SevenNet-0 (machine-learned potential) predicts that HfZrO4 (I41/a) has a ΔH_mix relative to ZrO2 (P42/nmc) and HfO2 (P42/nmc) of -1.415 meV atom⁻¹.